Compound & System & Theory & Remark & Energy of formation for net charge +1 with the electron chemical potential at the VBM [eV] \\
\hline
cubic ZnS & Al at an interstitial site (Al$_\text{i}$), optimal growth conditions for doping, Al at -0.28 eV on a chemical-potential scale where the pure element is 0 & r²SCAN with HSE06 band edges & a lower state may be missing; the guest may have taken a host atom's site; not checked against measurements & 1.49 \\